Calculated properties

GFN1-xTB (tight binding) run on AgCl in P4₂/mnm finished: calculated bandgap = 2.42 eV; vs experiment: AgCl (Fm-3m): band gap 3.2 eV (indirect)
HSE run on In4Sn4Bi3Sb in P-43m (remark: doubtful) finished: near-Fermi-level density of states (DOS, window half-width ≈ 0.4 eV) = 0.390 states/eV per atom
GGA-PBEsol run on MnSi₂ in P6₄22 finished: E_form = -0.39 eV/atom
HSE06+D3(BJ) run on GaI in C2/m finished: atomic volume = 35.8 A^3/atom
LAK run on VMnAl in I4mm (remark: doubtful: it includes the strain energy of another functional's geometry) finished: E_form = -0.04 eV/atom
GGA-PBEsol run on HfNi₃Zn₄ in I4/mmm finished: softest optical mode frequency at q = 0 (negative if unstable) = -43.12 cm⁻¹
GGA-PBEsol run on BaAg2SnS2Te2 in C2 finished: atomic volume = 28.2 A^3/atom
GGA-PBEsol run on AlTiTa in P4/nmm (remark: without LO-TO splitting) finished: highest phonon wavenumber at q = 0 (without LO–TO splitting) = 302 cm⁻¹